4H-SiC (P63mc), C on Si's site next to N on C's site, 4H polytype, charge 0, spin 1/2, on the hexagonal site of C and the quasi-cubic site of Si, about Cs symmetry, nucleus: C with 4 Si at 1.88 to 1.90 Å, 4.41 Å from the atom with the most spin
functional: HSE06
isotropic ¹³C hyperfine coupling a: 17.7 MHz
axial ¹³C hyperfine coupling b (A∥ = a + 2b): 1.76 MHz
net spin on the atom (in its Voronoi cell): 0.018 electrons
net s spin on the atom (in its PAW sphere): 0.003 electrons
net p spin on the atom (in its PAW sphere): 0.009 electrons